Simulation summary

At the r²SCAN+rVV10 level, Ni substituting for Cu (site 1 of 2) in Cu3AsS4 (I-42m) (1 in 15) shows a mean density of states in a window of roughly ±0.4 eV centred on EF of 0.274 states/eV per atom.
According to HISS, orthorhombic Si2CGe (Pmm2, no. 25) has a mean density of states in a window of roughly ±0.4 eV centred on EF of 0.033 states/eV per atom.
At the HSE06 hybrid DFT level, the Mg_Ge defect in tetragonal FeGe2 (I4/mcm, no. 140) (on 1 of 16 sublattice sites) shows a mean density of states in a window of roughly ±0.4 eV centred on EF of 0.225 states/eV per atom, a degree of spin polarisation around EF of 17.89 %, a cell spin magnetic moment of 15.87 Bohr magnetons and a maximum site-projected spin moment of 2.487 Bohr magnetons.
According to r²SCAN+SOC, the In_Sb defect in hexagonal Zr6CuSb2 (P-62m, no. 189) (25% In doping) has a mean density of states in a window of roughly ±0.4 eV centred on EF of 0.878 states/eV per atom.
According to r2SCAN meta-GGA, monoclinic LaAg8Zn4 (C2/m, no. 12) has a mean density of states in a window of roughly ±0.4 eV centred on EF of 0.392 states/eV per atom.
At the DFT (PBEsol) level, the neutral V_Si defect (4-fold site) in orthorhombic NpIr2Si2 (Cmme, no. 67) (30-atom simulation cell) (remark: not the ground state) shows a mean density of states in a window of roughly ±0.4 eV centred on EF of 1.611 states/eV per atom, a degree of spin polarisation around EF of 68.97 %, a cell spin magnetic moment of 19.95 Bohr magnetons and a maximum site-projected spin moment of 3.298 Bohr magnetons.
According to DFT-LDA, the S_N defect in monoclinic In5N2As3 (Cm, no. 8) (on 1 of 6 sublattice sites) has a mean density of states in a window of roughly ±0.4 eV centred on EF of 0.139 states/eV per atom.
According to HSE06+D3(BJ), monoclinic TaMo3S4Se4 (Pm, no. 6) has a mean density of states in a window of roughly ±0.4 eV centred on EF of 0.202 states/eV per atom.
At the rev-vdW-DF2 level, orthorhombic MgY2Rh4P3 (C222, no. 21) shows a mean density of states in a window of roughly ±0.4 eV centred on EF of 0.447 states/eV per atom.
At the MS-PBEl level, the neutral V_Sr defect in tetragonal Sr2YRh4Sb3 (P-4m2, no. 115) (30-atom simulation cell) (remark: doubtful: the average over energy may be far from the value at the Fermi level itself, and can even change the other way) shows a mean density of states in a window of roughly ±0.4 eV centred on EF of 0.643 states/eV per atom.
According to r²SCAN+SOC, orthorhombic W2MoReS8 (Imm2, no. 44) has a mean density of states in a window of roughly ±0.4 eV centred on EF of 0.231 states/eV per atom.
According to OFR2, the neutral V_Np defect in hexagonal NpB2 (P6/mmm, no. 191) (24-atom simulation cell) has a mean density of states in a window of roughly ±0.4 eV centred on EF of 0.884 states/eV per atom, a degree of spin polarisation around EF of 0.67 %, a cell spin magnetic moment of 1.162 Bohr magnetons and a maximum site-projected spin moment of 1.920 Bohr magnetons.
According to r2SCAN meta-GGA, Zr substituting for Sc (8-fold site) in Sc5Te3 (P63/mcm) (10% Zr) has a mean density of states in a window of roughly ±0.4 eV centred on EF of 0.763 states/eV per atom.
At the HSE06 hybrid DFT level, a neutral Zr-on-Sb antisite (next to 6 Sb, 3 Ti and 4 Zr) in ZrTiSb2 (P21) (32-atom cell) shows a mean density of states in a window of roughly ±0.4 eV centred on EF of 0.469 states/eV per atom.
According to r2SCAN meta-GGA, tetragonal Sc2Pd9Te (P4/mmm, no. 123) has a mean density of states in a window of roughly ±0.4 eV centred on EF of 0.600 states/eV per atom.
At the PBEsol+SOC level, MoNi2Si3 (Pmc21) shows a mean density of states in a window of roughly ±0.4 eV centred on EF of 0.269 states/eV per atom.